orthorhombic B1 Hf3 N2 [Immm, orthorhombic]
functional: DFT (r2SCAN)
remark: 96% if the elements aren't told apart
dominant facet family's share of the equilibrium crystal shape (ECS) area: 62 %

triclinic Na2 Ni3 O7 [P-1, triclinic]
functional: r2SCAN+U
dominant facet family's share of the equilibrium crystal shape (ECS) area: 31 %
equilibrium morphology flatness: 1.84
elongation of the equilibrium morphology: 1.03
ECS sphericity: 0.86

orthorhombic B2 K1 O6 V1 [Cmc21, orthorhombic]
functional: DFT (r2SCAN)
dominant facet family's share of the equilibrium crystal shape (ECS) area: 81 %

triclinic Al1 Cu2 In1 S1 Se3 [P1, triclinic]
functional: r2SCAN+rVV10
dominant facet family's share of the equilibrium crystal shape (ECS) area: 14 %
ECS sphericity: 0.92

trigonal Hf5 K1 S24 Sb4 Ta3 [P312, trigonal]
functional: DFT (r2SCAN)
dominant facet family's share of the equilibrium crystal shape (ECS) area: 76 %
elongation of the equilibrium morphology: 1

orthorhombic C8 Ce3 N4 Zr9 [Pmm2, orthorhombic], face: (2 1 0)
functional: DFT (r2SCAN)
dominant facet family's share of the equilibrium crystal shape (ECS) area: 59 %
equilibrium morphology flatness: 2.24

rhombohedral Pd6 Te1 [R-3m, rhombohedral]
functional: DFT (r2SCAN)
remark: 37% if the elements aren't told apart
dominant facet family's share of the equilibrium crystal shape (ECS) area: 24 %

rhombohedral Br1 C16 Ca3 I1 [R3m, rhombohedral]
functional: r2SCAN+rVV10
dominant facet family's share of the equilibrium crystal shape (ECS) area: 82 %
elongation of the equilibrium morphology: 1

orthorhombic Mo7 S13 [Pmn21, orthorhombic]
functional: r2SCAN+D4
dominant facet family's share of the equilibrium crystal shape (ECS) area: 80 %

cubic Cs1 O3 Ta1 [Fd-3m, cubic]
functional: r2SCAN+rVV10
remark: with most of the surface rearranged
dominant facet family's share of the equilibrium crystal shape (ECS) area: 100 %
equilibrium morphology flatness: 1
elongation of the equilibrium morphology: 1
ECS sphericity: 0.97
5 nm particle formation energy: -2.761 eV/atom

PtAu2 [P-3m1], face: (0 0 1)
functional: r2SCAN+rVV10
remark: 46% if the elements aren't told apart
dominant facet family's share of the equilibrium crystal shape (ECS) area: 28 %

rhombohedral Hf4 N5 Rb1 [R-3m, rhombohedral]
functional: r2SCAN+rVV10
dominant facet family's share of the equilibrium crystal shape (ECS) area: 57 %
elongation of the equilibrium morphology: 1
ECS sphericity: 0.68

YBiO3 [R-3]
functional: DFT (r2SCAN)
dominant facet family's share of the equilibrium crystal shape (ECS) area: 73 %
elongation of the equilibrium morphology: 1

RbSc4TiB8O2 [R-3m]
functional: r2SCAN+rVV10
dominant facet family's share of the equilibrium crystal shape (ECS) area: 77 %
elongation of the equilibrium morphology: 1
ECS sphericity: 0.53
5 nm particle formation energy: -1.313 eV/atom

monoclinic Cs1 S32 Sc13 Ti6 [P2/m, monoclinic]
functional: r2SCAN+rVV10
dominant facet family's share of the equilibrium crystal shape (ECS) area: 77 %
equilibrium morphology flatness: 6.2
elongation of the equilibrium morphology: 1.02
5 nm particle formation energy: -1.850 eV/atom

orthorhombic Ba2 Cs2 Hf1 Nb2 O10 [Fmm2, orthorhombic]
functional: DFT (r2SCAN)
dominant facet family's share of the equilibrium crystal shape (ECS) area: 81 %
equilibrium morphology flatness: 7.81